First-principles data

Task: estimate the r²SCAN result for Fe5NiPt4 (Pmmm).
Answer: elastic stiffness constant C11 374 GPa, elastic stiffness constant C12 161 GPa, elastic stiffness constant C13 104 GPa, elastic stiffness constant C22 309 GPa, elastic stiffness constant C23 171 GPa and elastic stiffness constant C33 346 GPa

Task: estimate the r²SCAN result for ScZnGa2 (P4/mmm).
Answer: elastic stiffness constant C11 169 GPa, elastic stiffness constant C12 47.1 GPa, elastic stiffness constant C13 49.0 GPa, elastic stiffness constant C33 180 GPa, elastic stiffness constant C44 69.0 GPa and elastic stiffness constant C66 70.7 GPa